Relaxed structures from a DFT study of the aqueous oxidation of the Ge-H bond of GeH2(GeH3)-H (a cluster model of germanium) by H2SO5; 3 further explicit waters, its parts already together, one-step oxidation

They can include metastable forms and fragments. Learned potentials proposed many of the starting structures.

The reactants' complex (2 Ge, 14 H, 8 O and 1 S atoms, singlet), relaxed in B3LYP-D4 in a continuum of water:
25
pbc="F F F"
Ge -0.822 1.364 -3.513
Ge -0.71 2.626 -1.435
H -1.219 1.784 -0.241
O -1.196 -1.057 -0.019
O -0.517 -1.417 -1.232
S 1.123 -1.561 -0.953
O 1.553 -1.946 -2.276
O 1.263 -2.591 0.066
O 1.56 -0.244 -0.514
O 0.965 1.124 1.788
O 0.024 -0.434 3.504
O 0.216 -2.757 2.594
H -2.065 0.452 -3.526
H 0.433 0.496 -3.707
H -0.926 2.337 -4.706
H 0.731 3.068 -1.113
H -1.604 3.881 -1.51
H -1.272 -0.084 -0.102
H 0.424 0.233 2.785
H 0.288 1.761 1.51
H 1.182 0.613 0.972
H 0.561 -0.368 4.314
H 0.1 -1.42 3.134
H 0.568 -2.693 1.674
H -0.66 -3.167 2.508

The products' complex (2 Ge, 14 H, 8 O and 1 S atoms, singlet), relaxed in B3LYP-D4 in a continuum of water:
25
pbc="F F F"
Ge -2.866 -0.103 2.02
Ge -0.548 0.35 2.619
H 3.318 -0.559 0.41
O 2.458 -1.003 0.481
O 1.072 2.105 -0.855
S -0.108 1.812 -0.04
O -1.152 1.106 -0.792
O -0.624 2.968 0.68
O 0.419 0.791 1.05
O 1.466 -1.641 -1.801
O -1.041 -1.564 -1.314
O 1.752 0.589 -3.026
H -3.523 1.159 1.443
H -3.587 -0.521 3.315
H -2.92 -1.254 1.004
H -0.31 1.565 3.529
H 0.283 -0.863 3.057
H 1.819 -0.3 0.736
H -1.316 -2.039 -0.514
H 1.92 -1.437 -0.903
H -1.14 -0.605 -1.092
H 0.456 -1.688 -1.597
H 1.468 1.2 -2.303
H 1.113 0.719 -3.744
H 1.589 -0.787 -2.364
